Calculated properties

Within r2SCAN+rVV10, Hg2TaF6 [Cmmm] is found to have an electronic DOS at the Fermi energy of 0.045 per eV per atom.
Within r2SCAN, Ta8Nb2Al intermetallic [P-1] is found to have an electronic DOS at the Fermi energy of 1.08 per eV per atom.
the zirconium rhodium carbide Zr4RhC2 [Cmcm] was studied in r2SCAN, where its electronic DOS at the Fermi energy equals 0.39 per eV per atom.
Within r2SCAN, BaPdAu2 intermetallic [R-3m] is found to have an electronic DOS at the Fermi energy of 0.52 per eV per atom.